Computed values

## a-SiO₂ with an OH site density of 4.1 sites/nm², reaction [C2H3O2]* + HfCp(NMe2)3 → NMe2* + [C2H3O2]Hf(C5H5)(NMe2)2 (HfCp(NMe2)3 = (cyclopentadienyl)tris(dimethylamido)hafnium) at a full inhibitor layer of acetic acid (bound by AcOH + OH* → C2H3O2* + H2O; 3.4 per nm²), less one molecule per cell,, lateral cell area 1.45 nm², under 10 Pa of gas
transition-state theory on rev-vdW-DF2//r2SCAN+rVV10 results
remark: not checked against measurements; an unconfirmed saddle; one patch of a glass that a learned potential made; the slab has a lower form; with estimated vibrations
log10(k/s⁻¹) from the adsorbed state at 250 °C: -1.6

## a-Si₃N₄ with 4.3 NH₂/nm² and 4.3 NH/nm², reaction [C4H7O2]* + Ru(EtCp)2 → EtCp* + [C4H7O2]Ru(EtCp) (Ru(EtCp)2 = bis(ethylcyclopentadienyl)ruthenium) at a full inhibitor layer of butanoic acid (bound by nPrCOOH + NH2* → C4H7O2* + NH3; 4.3 per nm²), less one molecule per cell,, lateral cell area 1.16 nm², under 10 Pa of gas
transition-state theory on ωB97M-V//r2SCAN+rVV10 results
remark: not checked against measurements; from a constrained structure, not a true saddle; its edge-sharing tetrahedra may be unusually reactive; one patch of a glass that a learned potential made; the slab has a lower form; with estimated vibrations
log10(k/s⁻¹) from the adsorbed state at 250 °C: -38.9